DFT results

Calculations on a surface Al atom (bonded to 6 Ni and 4 Al, and to I of the adsorbate; level with the adsorbate-free surface's top heavy atom; one of 2 alike) beside reacted TiI4 (split into I3Ti (on Ni) and I (on Al and Ni)) on bare NiAl(110) (coverage 1.08 per nm²) with r2SCAN+rVV10 (remark: other products may be lower) yield a distance from Al to its nearest bonded Ni neighbour of 2.42 angstrom, a longest Al–Ni bond of 2.56 angstrom, a shortest Al–Al bond length of 2.86 angstrom, a d_max(Al–Al) of 2.92 angstrom and an Al(surface)-I(adsorbate) bond distance of 2.95 angstrom.